{"formula": "Mo3Te4Se2", "case": "sheet", "xc": "GLLB-SC", "calculated band gap [eV]": 1.69}
{"formula": "KNa2AuO2", "sg": "Pnnm", "case": "neutral K vacancy, 24-atom cell", "xc": "RPBE", "maximum spin magnetic moment on a single atom [μ_B]": 0.127}
{"formula": "InGaAlAs3", "sg": "Imm2", "case": "(010) surface, 8.3 Å film", "xc": "DFT (PBEsol)", "remark": "doubtful: it includes the strain energy of another functional's geometry", "surface energy per unit area [J/m2]": 0.66}
{"formula": "Nb3Si8W", "sg": "Immm, #71", "case": "(010) slab, 4.1 Å film", "xc": "DFT (PBE)", "surface energy per unit area [J/m2]": 2.00}